Task: estimate the r2SCAN+rVV10 result for a free-standing HfO$_{2}$ slab (parent phase: monoclinic P21/c, orientation: (010), cation layers: 6) (NH-for-O exchange at a coverage of 2 per 26 Å² on each surface) (remark: not checked against measurements).
Answer: mean cation q$_{Bader}$ (cation layer 1 from the surface, two-face average) 2.54 e, mean cation q$_{Bader}$ (cation layer 2 from the surface, two-face average) 2.62 e and mean cation q$_{Bader}$ (cation layer 3 from the surface, two-face average) 2.65 e

Task: estimate the r2SCAN+rVV10 result for an unsupported (001) nanosheet comprising 6 cationic layers of t-ZrO$_{2}$ (P42/nmc) (H$_{2}$O adsorbed on both surfaces at 3 per 26 Å² each, indexed to lattice parameters 3.6, 3.6 and 5.2 Å) (remark: not checked against measurements; the film left that phase as it relaxed, and what it became depends on the search; some molecules are loosely bound and turn easily; sensitive to the arrangement of H).
Answer: mean Bader charge of the cations in cation layer 1 from the higher-vacuum-level face 2.67 e, mean Bader charge of the cations in cation layer 2 from the higher-vacuum-level face 2.67 e, mean Bader charge of the cations in cation layer 3 from the higher-vacuum-level face 2.67 e, mean Bader charge of the cations in cation layer 4 from the higher-vacuum-level face 2.67 e, mean Bader charge of the cations in cation layer 5 from the higher-vacuum-level face 2.68 e and mean Bader charge of the cations in cation layer 6 from the higher-vacuum-level face 2.67 e

Q: What does r2SCAN+rVV10 give for a nonpolar o-phase (Pbcn) Hf$_{0.5}$Zr$_{0.5}$O$_{2}$ (011) film with 8 layers of metal ions and vacuum on both sides (Miller indices referred to a 4.9 × 5.7 × 5.2 Å cell, alternating Hf and Zr planes, clean surface) (remark: not checked against measurements)?
A: The mean Bader charge of the cations in cation layer 1 from the higher-vacuum-level face is 2.57 e, the mean Bader charge of the cations in cation layer 2 from the higher-vacuum-level face is 2.65 e, the mean Bader charge of the cations in cation layer 3 from the higher-vacuum-level face is 2.68 e, the mean Bader charge of the cations in cation layer 4 from the higher-vacuum-level face is 2.68 e, the mean Bader charge of the cations in cation layer 5 from the higher-vacuum-level face is 2.68 e and the mean Bader charge of the cations in cation layer 6 from the higher-vacuum-level face is 2.68 e.